Simulation summary

full-Heusler Ru2TiSi(110) surface by r2SCAN => surface formation energy 2.70 J m-2
Zn4PSeSBr (space group I-4), (110) surface by r2SCAN => surface formation energy 0.67 J m-2
Ta2Nb3Re5 (space group P4/mmm), (001) surface by r2SCAN => surface formation energy 3.45 J m-2
Ag2HgGeTeSe3(110) surface (space group No. 8) by r2SCAN+rVV10 => surface formation energy 0.37 J m-2
Ti4Ir7Ge6(310) surface (space group No. 229) by r2SCAN => surface formation energy 1.96 J m-2
LiAl2SbO6(11-26) surface (space group No. 146) by r2SCAN => surface formation energy 1.79 J m-2
LiMg2RhF8(112) surface (space group No. 113) by r2SCAN (remark: may be polar) => surface formation energy 0.92 J m-2
La4Cu2Te3(10-1) surface (space group No. 12) by r2SCAN => surface formation energy 0.63 J m-2
CaCu6O8(001) surface (space group No. 12) by r2SCAN+U+rVV10 => surface formation energy 0.42 J m-2
Cu4Te5S (space group Pmmn), (100) surface by r2SCAN => surface formation energy 0.22 J m-2
loellingite iron diarsenide(101) surface, no spin by r2SCAN => surface formation energy 1.39 J m-2
molybdenum trioxide(02-21) surface (space group No. 161) by r2SCAN => surface formation energy 0.58 J m-2